* bilayer of boron phosphide on WSSe (S-W-Se from the bottom) in AbA Bc stacking, sites lettered from the bottom, anions in capitals, strained to a common lattice: DFT (LDA) (remark: not checked against measurements) calculated band gap 0.78 eV
* an α-In2Se3-type monolayer of Al2Se2Te (Se-Al-Se-Al-Te from the bottom), relaxed from a polar start, fourfold metal below and sixfold above: r²SCAN+rVV10 (remark: not checked against measurements) calculated band gap 0.69 eV
* a 5-layer stack of InSe in AbbA BccB CaaC BccB CaaC stacking, sites lettered from the bottom, anions in capitals: HSE06 on r²SCAN+rVV10 geometries (remark: not checked against measurements) calculated band gap 1.43 eV
* bilayer of WSiGeN4 (N-Si-N-W-N-Ge-N from the bottom) on MoSi2N4 in AbBcBbA CbBaBbC stacking, sites lettered from the bottom, anions in capitals, strained to a common lattice: HSE06 on r²SCAN+rVV10 geometries (remark: not checked against measurements) calculated band gap 1.82 eV
* (W, N) co-doped rutile TiO2 with 1 W replacing Ti and 2 N replacing O in 16 formula units, lowest arrangement found, stress-free, space group Fmm2: DFT (LDA) (remark: not checked against measurements) calculated band gap 1.72 eV
* zinc blende GaN with Li on 4.17% of the cation sites and Ta on 4.17% of the cation sites, stress-free, one quasi-random Ga44Li2Ta2N48 cell: DFT-PBEsol (remark: the same calculation in HSE06 missed its lab check) calculated band gap (counting any defect levels) 0.49 eV
* polar orthorhombic (Pca21) HfO2 with Ce on 12.5% of the cation sites, (111) film at +2% biaxial strain, one quasi-random Hf28Ce4O64 cell, lowest unconstrained path found for polarization reversal in 32 formula units: HSE06 on r²SCAN+rVV10 geometries calculated band gap (at the transition state) 3.82 eV
* HfO2:(Sc,V) in the polar Pca2₁ phase, on 3.12% and 3.12% of cation sites respectively, stress-free, one quasi-random Hf30ScVO64 cell, uniform polarization reversal through the tetragonal structure: HSE06 on r²SCAN+rVV10 geometries calculated band gap (at the transition state) 3.65 eV
* wurtzite AlN with Mg on 8.33% of the cation sites and Ge on 8.33% of the cation sites, stress-free, one quasi-random Al40Mg4Ge4N48 cell, uniform polarization reversal through the layered hexagonal structure: HSE06 on r²SCAN+rVV10 geometries calculated band gap (at the transition state) 3.65 eV
* antipolar orthorhombic Pbca HfO2 with cation fractions of 6.25% aluminum and 6.25% tantalum, clamped to the polar phase's (001) plane at +2% biaxial strain, in its own lowest orientation, one quasi-random Hf28Al2Ta2O64 cell: r²SCAN+rVV10 (remark: not checked against measurements) calculated band gap (counting any defect levels) 4.08 eV
* antipolar Pbca phase of HfO2 with Na substituted on 6.25% of the cation sites and 4.69% of the O sites vacant for charge compensation, stress-free, one quasi-random Hf30Na2O61 cell: r²SCAN+rVV10 (remark: not checked against measurements) calculated band gap (counting any defect levels) 4.47 eV
* layered hexagonal phase of GaN containing magnesium at 16.7% and silicon at 16.7% of the cation sites, constrained to stay flat, clamped to the wurtzite phase's (0001) plane at +2% biaxial strain, one quasi-random Ga32Mg8Si8N48 cell: r²SCAN+rVV10 (remark: the same calculation in HSE06 missed its lab check) calculated band gap (counting any defect levels) 2.04 eV
* sphalerite-structure ZnO:(Na,Al) with 25 at.% Na and 25 at.% Al relative to all cations, stress-free, one quasi-random Zn24Na12Al12O48 cell: DFT (LDA) (remark: the same calculation in HSE06 missed its lab check) calculated band gap (counting any defect levels) 0.75 eV
* zinc blende AlN with Sr on 16.7% of the cation sites and Hf on 16.7% of the cation sites, stress-free, one quasi-random Al32Sr8Hf8N48 cell: HSE06 on r²SCAN+rVV10 geometries (remark: this method missed its lab check) calculated band gap (counting any defect levels) 2.91 eV
* rock salt AlN with As on 4.17% of the anion sites, stress-free, Al48N46As2 cell: HSE06 on r²SCAN+rVV10 geometries (remark: this method missed its lab check) calculated band gap (counting any defect levels) 3.24 eV
* wurtzite AlN alloyed with Ca and Ti at 16.7% and 16.7% of the cation sites, respectively, (0001) film at +2% biaxial strain, one quasi-random Al32Ca8Ti8N48 cell, uniform polarization reversal through the layered hexagonal structure: HSE06 on r²SCAN+rVV10 geometries calculated band gap (at the transition state) 1.47 eV